GGA-PBEsol gives the (100) surface of Cs2MgI4 (I4/mmm) (8.7 Å film) a computed E$_{gap}$ of 2.50 eV. GGA-PBEsol gives a CoSn$_2$(101) slab (I4/mcm, No. 140) (8.2 Å film) a surface formation energy of 0.93 J/m². PET-OMat-S (machine-learned potential) predicts that AuCu4Ag2In2 (C2/m) has a polycrystalline shear modulus in the Voigt-Reuss-Hill approximation of 21.81 GPa, a Young's modulus (Voigt–Reuss–Hill average) of 60.94 GPa, a maximum zone-centre vibrational frequency of the computational cell of 173.8 cm⁻¹, a Poisson's ratio (Hill) of 0.397, a polycrystalline longitudinal sound velocity of 3.524 km s⁻¹ and a polycrystalline shear wave velocity of 1.458 km s⁻¹. rev-vdW-DF2 predicts that In$_{\mathrm{Te}}$ in TeO$_3$ (R$\bar{3}$c, No. 167) (1 in 8) has a net spin magnetization integrated over the cell of 3 Bohr magnetons and a largest local magnetic moment (spin contribution) of 0.261 Bohr magnetons. GGA-PBEsol gives Pb$_5$CdSe$_3$Te$_3$ (P1, No. 1) a lattice parameter along the a axis of 4.378 angstrom, a unit-cell edge length b of 7.594 angstrom and a length of lattice vector c of 11.58 angstrom. r²SCAN predicts that neutral Sn$_{\mathrm{Cu}}$ in PdCuSn (I4/mmm, No. 139) (30-atom cell) has a DOS within ~0.4 eV of E$_F$ of 0.314 states/eV per atom. HSE06 gives neutral v$_{\mathrm{Rh}}$ (next to 10 Mg) in Mg$_9$LaRh$_3$ (P$\bar{1}$, No. 2) (26-atom cell, from the pure elements) (remark: doubtful: it includes the strain energy of another functional's geometry) a formation energy of 2.19 eV. PET-OMAD-S (machine-learned potential) predicts that Ag2Cu3 (P4/mmm) has an E$_f$ of 0.05 eV atom⁻¹. HSE06 predicts that HfZr$_5$Fe$_8$In$_2$ (C2/m, No. 12) has an average volume per atom of 15.3 Å³ per atom. r2SCANh predicts that Sb$_{\mathrm{Sn}}$ in Al$_2$SnO$_5$ (Cmcm, No. 63) (1 in 6) has a computed max. energy gap near E$_F$ of 3.192 eV, a computed occupied-unoccupied gap of 0.891 eV, a net spin magnetization integrated over the cell of 1 Bohr magnetons and a largest local magnetic moment (spin contribution) of 0.187 Bohr magnetons. HSE06 gives BSi$_2$As (I$\bar{4}$2d, No. 122) a computed min. direct gap of 0.659 eV and a hole conductivity effective mass (directional harmonic mean) of 0.254 m_0. HSE06 gives the (110) surface of TaRh2Ga (P4/mmm) (8.1 Å film) a DOS within ~0.2 eV of E$_F$ of 0.539 states/eV per atom.